DFT results

- InGa2AlP4 (Amm2), neutral Al-on-In antisite, 32-atom cell, from the pure elements: PBEsol formation enthalpy -0.9 eV
- (001)-oriented fcc Ti surface, d_slab = 12.2 Å: MEAM (force field) E_surf 2.5 J m⁻²; vs experimental value: Ti (phase not stated): mean surface energy 1.7 J/m² (high temperature, printed temperature unit doubtful)
- VGe3 (Pm-3n), neutral vanadium antisite on the germanium site, 32-site supercell, μ_Ge at the Ge-rich limit: PBEsol (remark: doubtful) formation enthalpy -1.3 eV
- (010)-oriented WMoGeSi3 surface (Amm2), d_slab = 6.9 Å: PBE E_surf 2.0 J m⁻²